First-principles data

compound & case & theory & remark & newly formed Mo-O bond length in the product [angstrom] \\
\hline
a-SiO2 (4.1 OH/nm²) & reaction O-H* + MoOF4 → O-MoOF3* + HF, slab cell with a surface area of 1.45 nm² & r2SCAN+rVV10 & one patch of a glass that a learned potential made; the slab has a lower form & 1.87 \\